DFT results

When a single N-for-O substitution in an amorphous oxide with cation composition In:Ga:Zn = 1:1:4 (O site initially coordinated by four Zn (1.94, 1.99, 2.01, 2.02 Å), Fermi level at the CBM, chemical potentials from ½N2 and ½O2) is calculated with DD-PBE0 (remark: a learned potential made the glass; not checked against measurements, and a related check on crystals missed; a single hole may be bound too weakly; one site in one model; may include the glass's own relaxation), the energy of formation for charge state 0 is 4.56 eV. When an O atom (bonded to 1 In and 2 Ga; 2.96 Å from the defect) at an O vacancy holding one H (charge -1; as H on metal; the missing O was bonded to 1 In, 2 Ga and 1 Zn; nearest metals Ga at 1.9 Å, Ga at 2.2 Å, In at 2.3 Å, Ga at 2.9 Å and Zn at 3.0 Å) in reduced-density amorphous InGaZnO4 (ρ = 4.75 g cm⁻³) is calculated with LAK on r2SCAN geometries (remark: such values missed their lab check; a learned potential made the glass; metals trap two of the electrons, and in HSE06 such forms are almost never as stable as charge +1), the ¹⁷O QCC (C_Q) is 5.38 MHz. We ran r2SCAN ΔSCF on r2SCAN+rVV10 geometries on a surface Ru atom (bonded to H and 9 Ru, and to C of the adsorbate; 0.1 Å above the adsorbate-free surface's top heavy atom) beside reacted Hf(MeCp)2Me(OMe) (split into C13H17HfO (on Ru) and CH3 (on Ru)) on pristine Ru(0001) (at a coverage of 0.63/nm²) (remark: its lab check passed, but had no case like this; other products may be lower) and found that its Ru 3d5/2 core-level binding energy (CLBE, Fermi-level reference, aligned to one measured peak) is 279.67 eV, its Ru 3d5/2 relative binding energy (substrate line set to zero) is -0.32 eV, its ΔBE_initial(Ru 3d5/2) vs. substrate peak is -0.29 eV and its final-state relaxation term in BE(Ru 3d5/2) − BE(substrate Ru 3d5/2) is -0.03 eV. When a Zn atom (neighbours O at 1.93, 1.95, 2.01 and 2.17 Å; nearest metal In at 2.97 Å; 2.18 Å from the defect) at an O vacancy (charge +1; the missing O was bonded to 3 In and 1 Zn; nearest metals In at 2.1 Å, Zn at 2.2 Å, In at 2.3 Å, In at 2.5 Å and Ga at 3.3 Å) in a-In–Ga–Zn–O with cation ratio In:Ga:Zn = 2:1:1 is calculated with LAK on r2SCAN geometries (remark: a learned potential made the glass; it may ionize in a larger cell; this form is never the stable one in HSE06), the s-like net spin within the atom's PAW radius is 0.007 electrons, the on-site p spin magnetisation within the PAW radius is 0.003 electrons and the d spin density integrated over the atom's PAW sphere is 0.004 electrons.